Relaxed structures from a DFT study of interstitial Ge at the Frank partial of interstitial type in Si (Fd-3m)

They can include metastable forms and reference structures, such as a clean host or a free molecule. Learned potentials proposed many of the starting structures, and made any amorphous part.

The defect in the dipole's cell (GeSi624, charge -2), relaxed in r2SCAN:
625
Lattice="20.0514 -20.3168 -0.0005 20.2121 20.3168 -0.0013 0 0 15.3992" pbc="T T T"
Si 25.347 -12.414 0.025
Si 18.632 -9.76 0.021
Si 14.101 -9.137 0.005
Si 20.883 -9.023 0.043
Si 14.13 -6.747 0.046
Si 18.812 9.017 0.039
Si 25.589 9.203 0.007
Si 21.062 9.767 0.015
Si 14.343 12.387 0.031
Si 25.363 -10.075 0.066
Si 27.651 -9.556 0.114
Si 27.654 -7.182 0.137
Si 20.91 -6.673 0.085
Si 23.19 -5.998 0.108
Si 16.363 -5.887 0.071
Si 23.233 -3.624 0.148
Si 16.384 -3.51 0.123
Si 11.807 -2.796 0.123
Si 18.659 -2.739 0.135
Si 21.05 2.742 0.122
Si 23.33 3.517 0.101
Si 16.461 3.603 0.141
Si 23.343 5.904 0.057
Si 16.507 5.977 0.102
Si 9.778 6.547 0.137
Si 18.786 6.666 0.078
Si 25.557 6.821 0.051
Si 12.046 7.124 0.126
Si 12.047 9.5 0.114
Si 14.329 10.043 0.065
Si 29.938 -6.664 0.178
Si 25.518 -2.932 0.179
Si 18.712 -0.368 0.198
Si 20.984 0.369 0.2
Si 14.174 2.893 0.171
Si 9.757 4.154 0.18
Si 29.963 -4.304 0.26
Si 25.508 -0.515 0.299
Si 14.182 0.477 0.285
Si 11.922 -0.29 0.429
Si 27.779 0.191 0.466
Si 8.294 -1.335 1.473
Si 31.342 1.331 1.489
Si 6.006 -1.136 1.596
Si 33.636 1.147 1.598
Si 19.718 -19.148 1.749
Si 35.833 -1.949 1.75
Si 33.725 -1.116 1.679
Si 5.942 1.124 1.652
Si 3.829 1.948 1.739
Si 37.78 1.98 1.73
Si 22.073 18.35 1.73
Si 17.543 -15.993 1.837
Si 6.401 -4.76 1.841
Si 8.519 -3.626 1.844
Si 31.158 3.644 1.819
Si 33.275 4.791 1.831
Si 22.133 16.01 1.832
Si 19.923 19.157 1.752
Si 24.108 -16.07 1.87
Si 19.74 -15.208 1.855
Si 26.436 -13.267 1.949
Si 13.052 -13.195 1.863
Si 19.738 -12.876 1.899
Si 15.237 -12.22 1.886
Si 21.975 -12.155 1.922
Si 15.252 -9.86 1.926
Si 10.795 -9.549 1.889
Si 17.484 -9.016 1.948
Si 10.871 -7.18 1.887
Si 33.336 -4.749 1.914
Si 35.627 -4.253 1.879
Si 26.741 3.549 1.949
Si 6.355 4.727 1.9
Si 26.732 6.003 1.937
Si 28.823 7.215 1.873
Si 22.212 9.026 1.942
Si 28.898 9.589 1.884
Si 24.435 9.898 1.928
Si 17.714 12.15 1.922
Si 24.449 12.255 1.889
Si 19.949 12.881 1.896
Si 26.634 13.232 1.869
Si 19.939 15.213 1.854
Si 28.742 -10.466 2.042
Si 21.999 -9.821 1.965
Si 24.277 -9.203 1.992
Si 24.302 -6.841 2.029
Si 17.509 -6.653 1.991
Si 12.975 -6.003 1.973
Si 19.772 -5.889 2.012
Si 12.978 -3.576 2.038
Si 24.479 2.721 2.031
Si 19.896 3.524 2.045
Si 19.93 5.888 2.005
Si 22.192 6.66 1.981
Si 15.396 6.819 2.025
Si 8.691 7.476 2.048
Si 15.42 9.182 1.991
Si 17.695 9.814 1.962
Si 13.259 13.24 1.96
Si 31.018 -7.557 2.082
Si 26.584 -6.232 2.059
Si 26.619 -3.827 2.098
Si 19.809 -3.526 2.055
Si 22.095 -2.804 2.075
Si 15.232 -2.724 2.054
Si 22.121 -0.428 2.131
Si 17.576 0.423 2.13
Si 17.608 2.798 2.068
Si 10.795 3.149 2.139
Si 13.076 3.792 2.087
Si 13.116 6.194 2.053
Si 10.966 10.395 2.055
Si 28.903 -3.212 2.171
Si 15.313 -0.334 2.183
Si 24.383 0.328 2.185
Si 10.881 0.717 2.429
Si 28.811 -0.777 2.471
Si 8.824 -0.065 3.333
Si 30.845 0.067 3.366
Si 5.025 -1.923 3.543
Si 34.618 1.941 3.547
Si 32.523 -1.592 3.598
Si 2.867 -1.161 3.648
Si 36.776 1.173 3.648
Si 7.145 1.593 3.572
Si 20.735 -18.347 3.68
Si 36.828 -1.143 3.674
Si 2.824 1.151 3.663
Si 34.482 4.236 3.746
Si 18.915 18.353 3.685
Si 20.819 -16.005 3.774
Si 23.038 -15.272 3.797
Si 16.441 -15.224 3.763
Si 23.069 -12.959 3.843
Si 16.407 -12.899 3.805
Si 18.624 -12.1 3.825
Si 11.943 -10.214 3.811
Si 7.6 -7.704 3.79
Si 9.717 -6.524 3.798
Si 5.19 -4.211 3.753
Si 9.749 -4.142 3.788
Si 32.246 -3.883 3.831
Si 7.441 3.874 3.822
Si 29.938 4.168 3.769
Si 29.972 6.558 3.787
Si 32.091 7.739 3.787
Si 25.605 9.16 3.837
Si 27.748 10.251 3.805
Si 21.063 12.11 3.824
Si 23.272 12.932 3.801
Si 16.623 12.952 3.848
Si 16.648 15.267 3.805
Si 23.231 15.251 3.763
Si 18.862 16.009 3.777
Si 25.351 -12.407 3.874
Si 25.368 -10.065 3.914
Si 18.633 -9.759 3.868
Si 14.095 -9.143 3.851
Si 20.885 -9.019 3.891
Si 14.13 -6.752 3.892
Si 20.915 -6.668 3.933
Si 16.362 -5.889 3.918
Si 27.887 2.8 3.924
Si 23.344 5.891 3.904
Si 18.785 6.665 3.927
Si 25.577 6.759 3.862
Si 18.81 9.017 3.889
Si 21.059 9.766 3.862
Si 14.33 10.043 3.917
Si 14.346 12.387 3.883
Si 27.656 -9.542 3.961
Si 27.655 -7.162 3.981
Si 29.924 -6.592 4.004
Si 23.195 -5.987 3.956
Si 23.24 -3.612 3.997
Si 16.384 -3.512 3.971
Si 25.526 -2.908 4.029
Si 11.808 -2.794 3.971
Si 18.659 -2.74 3.983
Si 18.713 -0.37 4.046
Si 20.985 0.366 4.047
Si 21.046 2.737 3.973
Si 14.176 2.893 4.021
Si 23.322 3.511 3.951
Si 16.462 3.603 3.991
Si 9.756 4.152 4.03
Si 16.506 5.977 3.952
Si 9.779 6.545 3.988
Si 12.048 7.116 3.979
Si 12.051 9.489 3.969
Si 29.939 -4.196 4.061
Si 25.513 -0.487 4.14
Si 14.184 0.479 4.135
Si 11.925 -0.29 4.278
Si 27.77 0.28 4.299
Si 8.294 -1.335 5.319
Si 6.007 -1.136 5.445
Si 31.36 1.352 5.35
Si 33.713 -1.113 5.531
Si 5.942 1.124 5.502
Si 33.648 1.15 5.459
Si 19.72 -19.148 5.603
Si 35.824 -1.946 5.6
Si 3.83 1.949 5.588
Si 37.782 1.98 5.587
Si 22.073 18.35 5.586
Si 19.923 19.157 5.608
Si 24.109 -16.069 5.719
Si 17.543 -15.992 5.68
Si 19.741 -15.206 5.701
Si 13.054 -13.19 5.706
Si 19.74 -12.874 5.745
Si 15.239 -12.218 5.731
Si 10.795 -9.546 5.73
Si 10.872 -7.178 5.729
Si 6.402 -4.761 5.682
Si 35.624 -4.25 5.726
Si 8.519 -3.627 5.686
Si 31.164 3.659 5.674
Si 6.356 4.729 5.75
Si 33.281 4.797 5.679
Si 28.82 7.224 5.716
Si 28.898 9.594 5.725
Si 24.434 9.899 5.743
Si 24.448 12.255 5.719
Si 19.95 12.88 5.747
Si 26.633 13.231 5.701
Si 19.941 15.213 5.706
Si 22.134 16.009 5.685
Si 26.437 -13.265 5.797
Si 21.977 -12.153 5.769
Si 15.253 -9.858 5.77
Si 22.001 -9.818 5.813
Si 24.279 -9.198 5.84
Si 17.485 -9.015 5.795
Si 17.51 -6.652 5.838
Si 12.976 -6.002 5.817
Si 33.33 -4.74 5.759
Si 26.721 3.591 5.842
Si 26.722 6.03 5.799
Si 22.191 6.659 5.824
Si 22.212 9.025 5.786
Si 15.421 9.182 5.842
Si 17.696 9.814 5.813
Si 17.715 12.15 5.775
Si 13.255 13.248 5.806
Si 28.741 -10.461 5.888
Si 31.009 -7.532 5.902
Si 24.304 -6.835 5.878
Si 26.587 -6.222 5.907
Si 19.773 -5.888 5.86
Si 26.623 -3.814 5.945
Si 12.979 -3.575 5.884
Si 19.81 -3.525 5.903
Si 22.097 -2.803 5.925
Si 15.233 -2.724 5.902
Si 24.471 2.726 5.888
Si 17.607 2.797 5.918
Si 19.894 3.523 5.895
Si 13.076 3.79 5.937
Si 19.929 5.888 5.852
Si 13.117 6.191 5.905
Si 15.396 6.819 5.875
Si 8.692 7.479 5.896
Si 10.961 10.412 5.889
Si 28.901 -3.17 6.014
Si 22.122 -0.427 5.98
Si 15.315 -0.334 6.032
Si 24.383 0.332 6.036
Si 17.579 0.423 5.979
Si 10.794 3.148 5.989
Si 28.798 -0.721 6.32
Si 10.88 0.716 6.278
Si 8.823 -0.068 7.182
Si 30.838 0.096 7.228
Si 5.03 -1.929 7.393
Si 7.145 1.592 7.421
Si 34.617 1.948 7.408
Si 20.74 -18.348 7.531
Si 32.504 -1.582 7.45
Si 2.874 -1.162 7.498
Si 36.814 -1.142 7.528
Si 2.828 1.151 7.513
Si 36.773 1.174 7.504
Si 18.905 18.354 7.538
Si 20.817 -16.006 7.622
Si 23.036 -15.273 7.646
Si 16.452 -15.22 7.609
Si 16.414 -12.896 7.649
Si 7.594 -7.687 7.63
Si 9.717 -6.517 7.639
Si 5.196 -4.218 7.601
Si 9.745 -4.137 7.634
Si 29.946 4.197 7.616
Si 34.494 4.245 7.591
Si 29.98 6.585 7.629
Si 32.102 7.754 7.63
Si 27.744 10.275 7.638
Si 23.281 12.919 7.648
Si 23.237 15.241 7.612
Si 18.859 16.009 7.627
Si 23.067 -12.96 7.691
Si 25.349 -12.409 7.722
Si 18.629 -12.099 7.672
Si 11.946 -10.202 7.653
Si 18.635 -9.758 7.716
Si 14.1 -9.137 7.696
Si 20.886 -9.019 7.74
Si 14.131 -6.747 7.737
Si 32.243 -3.879 7.68
Si 7.442 3.874 7.671
Si 25.546 6.836 7.684
Si 18.813 9.017 7.739
Si 25.587 9.213 7.668
Si 21.063 9.766 7.71
Si 21.067 12.109 7.673
Si 14.342 12.391 7.73
Si 16.62 12.955 7.697
Si 16.643 15.27 7.655
Si 25.366 -10.069 7.761
Si 27.653 -9.546 7.808
Si 27.652 -7.168 7.826
Si 20.914 -6.669 7.781
Si 29.922 -6.605 7.835
Si 23.194 -5.99 7.806
Si 16.363 -5.887 7.766
Si 23.238 -3.615 7.847
Si 16.385 -3.51 7.819
Si 11.807 -2.795 7.817
Si 18.66 -2.739 7.832
Si 21.045 2.741 7.825
Si 27.897 2.824 7.782
Si 23.322 3.518 7.808
Si 16.46 3.602 7.84
Si 23.339 5.906 7.755
Si 16.507 5.976 7.801
Si 9.778 6.547 7.836
Si 18.787 6.665 7.775
Si 12.046 7.125 7.825
Si 12.046 9.502 7.81
Si 14.328 10.047 7.764
Si 29.939 -4.221 7.881
Si 25.525 -2.915 7.88
Si 18.718 -0.369 7.898
Si 20.993 0.367 7.9
Si 14.174 2.891 7.871
Si 9.757 4.154 7.879
Si 25.505 -0.494 7.99
Si 14.183 0.477 7.984
Si 11.923 -0.29 8.127
Si 27.748 0.283 8.176
Si 8.296 -1.337 9.17
Si 31.337 1.391 9.226
Si 6.008 -1.138 9.295
Si 33.628 1.163 9.313
Si 33.686 -1.102 9.388
Si 5.943 1.122 9.352
Si 3.831 1.949 9.438
Si 37.787 1.981 9.437
Si 22.076 18.346 9.431
Si 19.723 -19.148 9.452
Si 17.543 -15.992 9.531
Si 13.071 -13.168 9.548
Si 6.402 -4.765 9.536
Si 8.52 -3.63 9.538
Si 35.803 -1.938 9.454
Si 31.178 3.716 9.524
Si 33.304 4.818 9.522
Si 22.137 16.004 9.532
Si 19.927 19.156 9.454
Si 24.108 -16.069 9.569
Si 19.74 -15.208 9.551
Si 26.436 -13.265 9.647
Si 19.736 -12.877 9.595
Si 15.254 -12.208 9.577
Si 21.974 -12.158 9.619
Si 15.258 -9.849 9.617
Si 10.802 -9.531 9.574
Si 17.489 -9.011 9.643
Si 10.867 -7.165 9.575
Si 33.326 -4.739 9.608
Si 35.619 -4.245 9.576
Si 26.67 3.731 9.587
Si 6.355 4.729 9.599
Si 26.697 6.133 9.6
Si 28.834 7.271 9.553
Si 22.213 9.031 9.638
Si 28.89 9.633 9.562
Si 24.439 9.896 9.607
Si 17.715 12.151 9.623
Si 24.451 12.252 9.578
Si 19.951 12.879 9.596
Si 26.637 13.226 9.556
Si 19.941 15.212 9.555
Si 28.74 -10.462 9.737
Si 21.995 -9.824 9.662
Si 24.274 -9.209 9.688
Si 31.006 -7.53 9.748
Si 24.295 -6.85 9.726
Si 17.511 -6.649 9.687
Si 12.978 -6 9.665
Si 19.773 -5.889 9.71
Si 12.977 -3.573 9.733
Si 24.473 2.736 9.747
Si 19.89 3.526 9.743
Si 19.929 5.89 9.703
Si 22.19 6.667 9.677
Si 15.396 6.82 9.723
Si 8.691 7.479 9.745
Si 15.42 9.183 9.689
Si 17.696 9.814 9.662
Si 10.959 10.414 9.737
Si 13.252 13.248 9.655
Si 26.578 -6.242 9.755
Si 26.617 -3.842 9.791
Si 19.809 -3.524 9.752
Si 28.912 -3.242 9.832
Si 22.097 -2.807 9.776
Si 15.234 -2.724 9.751
Si 22.133 -0.425 9.837
Si 17.578 0.423 9.828
Si 17.604 2.798 9.767
Si 10.794 3.149 9.839
Si 13.075 3.792 9.786
Si 13.116 6.195 9.752
Si 15.314 -0.334 9.881
Si 24.405 0.324 9.897
Si 28.794 -0.841 10.146
Si 10.88 0.716 10.128
Si 8.824 -0.068 11.033
Si 30.788 0.07 11.052
Si 5.03 -1.929 11.243
Si 32.484 -1.59 11.311
Si 2.873 -1.164 11.346
Si 7.146 1.591 11.271
Si 34.617 1.951 11.253
Si 20.741 -18.348 11.381
Si 36.821 -1.14 11.37
Si 2.828 1.149 11.363
Si 36.774 1.175 11.352
Si 34.492 4.247 11.444
Si 18.91 18.353 11.382
Si 20.815 -16.006 11.474
Si 23.035 -15.274 11.497
Si 16.45 -15.221 11.461
Si 23.064 -12.962 11.542
Si 16.407 -12.898 11.504
Si 18.622 -12.105 11.524
Si 11.968 -10.14 11.508
Si 14.123 -9.112 11.549
Si 7.595 -7.694 11.49
Si 9.72 -6.524 11.497
Si 5.195 -4.218 11.453
Si 9.744 -4.14 11.488
Si 32.239 -3.889 11.535
Si 27.942 3.505 11.51
Si 7.441 3.874 11.521
Si 30.08 4.477 11.467
Si 30.056 6.783 11.48
Si 32.174 7.843 11.483
Si 25.594 9.196 11.538
Si 27.752 10.263 11.505
Si 21.066 12.11 11.524
Si 23.281 12.92 11.502
Si 16.62 12.955 11.545
Si 23.236 15.242 11.464
Si 16.642 15.272 11.503
Si 18.86 16.009 11.476
Si 25.347 -12.412 11.572
Si 25.363 -10.072 11.613
Si 18.625 -9.766 11.567
Si 20.874 -9.036 11.591
Si 14.137 -6.731 11.591
Si 20.895 -6.691 11.633
Si 16.37 -5.881 11.618
Si 23.339 5.912 11.605
Si 18.785 6.666 11.626
Si 25.563 6.809 11.563
Si 18.813 9.018 11.589
Si 21.062 9.768 11.563
Si 14.329 10.045 11.613
Si 14.342 12.389 11.577
Si 27.651 -9.552 11.659
Si 27.649 -7.175 11.678
Si 29.921 -6.617 11.692
Si 23.17 -6.031 11.657
Si 29.939 -4.238 11.742
Si 23.2 -3.671 11.698
Si 16.387 -3.505 11.67
Si 25.473 -3.006 11.732
Si 11.808 -2.798 11.67
Si 18.663 -2.737 11.682
Si 18.716 -0.367 11.746
Si 20.989 0.371 11.748
Si 21.039 2.743 11.671
Si 14.174 2.893 11.72
Si 23.309 3.53 11.651
Si 16.46 3.603 11.69
Si 9.756 4.154 11.729
Si 16.506 5.977 11.651
Si 9.778 6.547 11.686
Si 12.045 7.125 11.673
Si 12.046 9.502 11.659
Si 14.182 0.477 11.834
Si 25.417 -0.622 11.87
Si 11.922 -0.291 11.977
Si 27.712 -0.354 12.148
Ge 28.693 1.715 12.771
Si 8.296 -1.337 13.021
Si 6.008 -1.138 13.146
Si 33.606 1.151 13.135
Si 31.277 1.392 13.085
Si 33.697 -1.111 13.227
Si 5.944 1.123 13.202
Si 19.722 -19.149 13.301
Si 35.814 -1.939 13.293
Si 3.832 1.948 13.288
Si 37.785 1.98 13.286
Si 22.076 18.347 13.281
Si 19.927 19.156 13.301
Si 24.107 -16.07 13.419
Si 17.539 -15.993 13.384
Si 19.737 -15.21 13.403
Si 13.075 -13.157 13.415
Si 19.733 -12.879 13.447
Si 15.257 -12.203 13.438
Si 10.806 -9.532 13.442
Si 10.868 -7.165 13.439
Si 6.402 -4.765 13.388
Si 35.62 -4.245 13.425
Si 8.519 -3.63 13.391
Si 31.201 3.726 13.379
Si 6.354 4.728 13.449
Si 33.317 4.834 13.382
Si 28.846 7.274 13.432
Si 28.893 9.636 13.445
Si 24.451 12.25 13.432
Si 19.95 12.88 13.447
Si 26.637 13.226 13.413
Si 19.94 15.213 13.405
Si 22.136 16.005 13.384
Si 26.436 -13.266 13.497
Si 21.97 -12.162 13.471
Si 15.259 -9.846 13.476
Si 21.991 -9.83 13.514
Si 24.269 -9.218 13.542
Si 17.49 -9.01 13.498
Si 17.511 -6.648 13.541
Si 12.979 -6.001 13.523
Si 33.33 -4.749 13.459
Si 26.685 3.737 13.548
Si 26.713 6.143 13.521
Si 22.191 6.666 13.53
Si 22.212 9.03 13.491
Si 15.42 9.183 13.539
Si 17.695 9.814 13.511
Si 24.439 9.893 13.467
Si 17.715 12.151 13.472
Si 13.256 13.241 13.504
Si 28.74 -10.464 13.588
Si 31.01 -7.538 13.606
Si 24.289 -6.862 13.581
Si 26.572 -6.265 13.613
Si 19.773 -5.889 13.562
Si 12.977 -3.574 13.587
Si 19.809 -3.524 13.606
Si 22.095 -2.806 13.625
Si 15.234 -2.724 13.603
Si 24.476 2.744 13.563
Si 17.606 2.798 13.618
Si 19.893 3.526 13.596
Si 13.075 3.793 13.636
Si 19.929 5.89 13.554
Si 13.115 6.196 13.602
Si 15.396 6.82 13.574
Si 8.691 7.477 13.596
Si 10.961 10.409 13.59
Si 26.603 -3.872 13.656
Si 22.121 -0.422 13.684
Si 15.313 -0.333 13.732
Si 24.386 0.333 13.75
Si 17.577 0.424 13.678
Si 10.794 3.149 13.688
Si 28.922 -3.393 13.779
Si 10.879 0.716 13.979
Si 28.817 -1.064 14.146
Si 8.823 -0.067 14.884
Si 30.826 0.017 14.911
Si 5.029 -1.929 15.093
Si 7.145 1.592 15.121
Si 34.599 1.947 15.084
Si 20.74 -18.349 15.23
Si 32.523 -1.61 15.159
Si 2.872 -1.162 15.195
Si 36.82 -1.14 15.218
Si 2.829 1.15 15.212
Si 36.761 1.175 15.194
Si 18.909 18.355 15.23
Si 20.815 -16.007 15.324
Si 23.034 -15.275 15.347
Si 16.449 -15.222 15.317
Si 7.593 -7.689 15.35
Si 5.195 -4.217 15.304
Si 9.744 -4.138 15.342
Si 29.945 4.189 15.311
Si 34.491 4.242 15.302
Si 29.983 6.579 15.34
Si 32.104 7.752 15.341
Si 23.236 15.242 15.315
Si 18.859 16.01 15.325
Si 23.064 -12.963 15.393
Si 16.411 -12.898 15.36
Si 18.626 -12.101 15.378
Si 11.947 -10.203 15.367
Si 9.718 -6.52 15.355
Si 32.249 -3.904 15.387
Si 27.939 2.752 15.379
Si 7.441 3.874 15.371
Si 27.745 10.271 15.373
Si 21.066 12.109 15.375
Si 23.28 12.919 15.355
Si 16.62 12.954 15.394
Si 16.643 15.269 15.351
